crystal & space group & method & optical constant k of the film at 193 nm & thin-film refractive index (n) at λ = 193 nm \\
\hline
ordered Bi$_2$Te$_{1.5}$S$_{1.5}$ & R3m & r2SCAN with the gap of HSE06, with independent particles & 1.54 & 0.82 \\